## Zr2Te3Se, sheet
PW91 results
remark: doubtful: it includes the strain energy of another functional's geometry
E_mix (reference: ZrSe2 and ZrTe2 sheets of the same type): 0.969 meV per atom